Crystal  Space group  System  lab value  Theory  Remark  Result
W2Pt  I4/mcm  keeping the W2Co lattice  -  GGA-PBEsol  -  near-Fermi-level density of states (DOS, window half-width ≈ 0.2 eV) 0.598 states/eV per atom
HfZr2MoN4  I4/mmm  -  -  r²SCAN  -  mass per unit volume 9.264 g/cm^3; mean NN distance 2.220 Å; unit-cell parameter a 4.528 Å; unit-cell edge length c 8.970 Å; average nearest-neighbor distance at the 6-coordinate Mo site 2.279 Å
D022 TaAl3  I4/mmm  -  resistivity = 141.9 μΩ cm  r²SCAN  doubtful  electron-phonon resistivity at 300 K 25 μΩ·cm
InO  I4/mmm  -1% biaxial strain in the (001) plane  -  r²SCAN  -  E_strain 2.464 meV/atom; average in-plane stress (tensile positive) -1.942 GPa
HfNiSi2  Pmn21  -  -  r²SCAN  -  theoretical band gap E_g 0.0 eV
CaGeAs2O8  C2/m  -  -  MACE-MPA-0 (machine-learned potential)  -  heat of formation -1.8 eV per atom
MgZn3S2Te2  C2  -  -  GLLB-SC  -  theoretical lowest direct band-gap energy E_dir 2.788 eV
Al2ZrO5  Cmcm  under biaxial strain of -1% in the (001) plane  -  OFR2  -  E_strain 2.039 meV/atom; average in-plane stress (tensile positive) -3.090 GPa
AgAlSe2  P-4m2  -1.5% biaxial strain in the (001) plane  -  r2SCAN+SOC  -  E_strain 2.392 meV/atom; average in-plane stress (tensile positive) -1.044 GPa
CdHg2Zn3S6  Pmm2  -  -  r²SCAN  -  directional harmonic mean hole mass ⟨1/m_h*⟩⁻¹ 0.334 m₀
InGeSbSe4  R3m  strained +2.25% in shear between [11-20] and [0001]  -  r2SCANh  -  theoretical band gap E_g 0.3 eV
Hg2SnSiAs4  I-4  +2% biaxial strain in the (001) plane  -  GGA-PBEsol  -  E_strain 4.468 meV/atom; average in-plane stress (tensile positive) 1.349 GPa